First-principles data

Within GGA-PBEsol, hexagonal Y₂Cu₂Te (No. 187) is found to have a near-Fermi-level density of states (DOS, window half-width ≈ 0.2 eV) of 0.627 states/eV per atom. orthorhombic RuRhCo₆ (No. 25) (-1% isotropic strain within the (001) plane) was studied in r²SCAN, where its magnetization M equals 1.42 μB/atom. Within PBEsol+U, monoclinic K₆Fe₂O₅ (No. 8) is found to have a largest atomic spin magnetic moment of 3.582 Bohr magnetons. Within r²SCAN, Sc3GaAl4N8 (Cm) (-1% biaxial strain in the (010) plane) is found to have a mean atomic volume of 11.8 Å^3/atom.